{"compound": "ScZnGaO4", "space_group": "No. 160", "system": "point defect P_O (next to 3 Sc and 1 Zn), 1 in 16", "method": "DFT-r2SCAN", "net μ_spin per cell [Bohr magnetons]": 0.999, "max. atomic spin moment ms [Bohr magnetons]": 0.347}
{"compound": "TiVO4", "space_group": "No. 109", "method": "DFT-PBEsol", "elastic stiffness constant C13 [GPa]": 144.6, "elastic stiffness constant C33 [GPa]": 371.4, "elastic stiffness constant C44 [GPa]": 110.5, "max. atomic spin moment ms [Bohr magnetons]": 0.786, "Poisson's ratio νH in the Hill approximation": 0.298, "longitudinal sound velocity vl (polycrystalline) [km s⁻¹]": 8.845}
{"compound": "InGa3AlSb5(010)", "space_group": "No. 8", "system": "8.8 Å film", "method": "DFT-r2SCAN", "γ_surf [J/m^2]": 0.54}
{"compound": "PtPd2Cu", "space_group": "No. 63", "method": "DFT-HSE06", "remark": "doubtful: it includes the strain energy of another functional's geometry", "enthalpy of formation [eV atom⁻¹]": -0.09}
{"compound": "LaPdNiSb2", "space_group": "No. 129", "method": "DFT-HSE06", "N(E) within ~0.2 eV of EF [states/eV per atom]": 0.315}
{"compound": "NbW5Mo2", "space_group": "No. 12", "method": "DFT-r2SCAN", "N(E) within ~0.4 eV of EF [states/eV per atom]": 0.438}
{"compound": "Mn2Ag2AsS6(110)", "space_group": "No. 12", "system": "10.1 Å film", "method": "DFT-HSE06", "remark": "not the ground state; doubtful: it includes the strain energy of another functional's geometry", "γ_surf [J/m^2]": 0.16}
{"compound": "SrGd2O4", "space_group": "Fd-3m", "system": "K substituting for Sr, 1 in 4", "method": "DFT-r2SCAN", "computed largest eigenvalue gap in the neighborhood of the Fermi level [eV]": 3.712, "computed energy gap between occupied and unoccupied states [eV]": 0.000}
{"compound": "InAl5P2Sb4", "space_group": "No. 1", "system": "neutral point defect P_Al (site 5 of 5), 36-atom cell, from the pure elements", "method": "DFT-PBEsol", "energy of formation [eV]": 1.81}
{"compound": "Mg2Zr3Pd3", "space_group": "No. 193", "system": "neutral point defect Mg_Zr, 32-atom cell, from the pure elements", "method": "MACE-MPA-0 (machine-learned potential)", "energy of formation [eV]": 0.07}
{"compound": "ordered Fe3Ge0.5Si0.5", "space_group": "No. 123", "system": "neutral point defect V_Si, 32-atom cell, from the pure elements", "method": "N12", "remark": "doubtful: it includes the strain energy of another functional's geometry", "energy of formation [eV]": 3.80}
{"compound": "Rb4RhO4", "space_group": "No. 12", "method": "DFT-PBEsol", "atomic volume [Å3/atom]": 20.8}